{"compound": "ZrWSi", "space_group": "P-62m", "method": "LDA", "remark": "doubtful", "N(E) within ~0.4 eV of EF [states/eV per atom]": 0.829}
{"compound": "Na3AgIn2", "space_group": "Fd-3m", "system": "Mg_Ag, 1 in 4", "method": "PBEsol", "N(E) within ~0.4 eV of EF [states/eV per atom]": 0.348}
{"compound": "W2MoGe2Si4", "space_group": "Fmm2", "method": "PBEsol", "N(E) within ~0.4 eV of EF [states/eV per atom]": 0.165}
{"compound": "HfTi7Si8", "space_group": "Fmmm", "system": "V_Ti⁰ (site 2 of 4), 32-atom cell", "method": "PBEsol", "N(E) within ~0.4 eV of EF [states/eV per atom]": 0.619}
{"compound": "Pt4Ge3Si3", "space_group": "P-6m2", "method": "PBE", "N(E) within ~0.4 eV of EF [states/eV per atom]": 0.316}
{"compound": "fcc elemental silver", "method": "revPBE", "remark": "doubtful: the k-mesh, or the interpolation on it, may be too coarse", "N(E) within ~0.4 eV of EF [states/eV per atom]": 0.307}
{"compound": "Pd2SiGe", "space_group": "Pmc21", "method": "PBEsol", "N(E) within ~0.4 eV of EF [states/eV per atom]": 0.261, "mixing enthalpy with respect to Pnma PdGe and Pnma PdSi [meV/atom]": 12.12}
{"compound": "CaPt5", "space_group": "P6/mmm", "method": "PBE", "N(E) within ~0.4 eV of EF [states/eV per atom]": 0.662}
{"compound": "TaNbC2", "space_group": "R-3m", "system": "Mn_Ta, 1 in 7", "method": "PBEsol", "N(E) within ~0.4 eV of EF [states/eV per atom]": 0.378, "spin polarization ratio near the Fermi energy [%]": 2.05, "net spin magnetic moment per cell [μB]": 2.458, "largest single-site spin moment (m_max) [μB]": 2.166}
{"compound": "LuIn3", "space_group": "Pm-3m", "system": "Zr substituting for Lu, 1 in 8", "method": "LAK", "N(E) within ~0.4 eV of EF [states/eV per atom]": 0.365}
{"compound": "Li2IrIn", "space_group": "F-43m", "method": "PW91", "N(E) within ~0.4 eV of EF [states/eV per atom]": 0.317}
{"compound": "ZrMoN2", "space_group": "P-6m2", "method": "PBE", "N(E) within ~0.4 eV of EF [states/eV per atom]": 0.472}